K2CaSnGeS4 (Cm)
functional: DFT (PBEsol)
mean separation ⟨d⟩ between tin and its 3 closest neighbors: 2.588 Å
mean separation ⟨d⟩ between germanium and its 3 closest neighbors: 2.424 Å

K2CaSn2S4 (#12)
functional: DFT (PBEsol)
mean separation ⟨d⟩ between tin and its 3 closest neighbors: 2.611 Å